Simulation summary

Compound, Space group, System, Theory, Ionisation energy [eV], experiment
InSb-I, -, "(110) surface, 4.7 Å thick layer", HSE06+D3(BJ), 5.2, "ionisation energy 4.77 eV (single crystal, (110) face, 300 K, p-type, 5e14 cm-3, photoelectric emission)"
GaAlP2, R3m, "(11-20) surface, 5.8 Å film", HSE06@PBE, 6.0, -
Al2PAs, #31, "(100) surface, 3.9 Å thick layer", DFT-LDA, 6.0, -
ZnSe, -, "(110) thin film, approximately 8 Å thick, with S on the outermost Se sites", HSE06 hybrid DFT, 6.5, -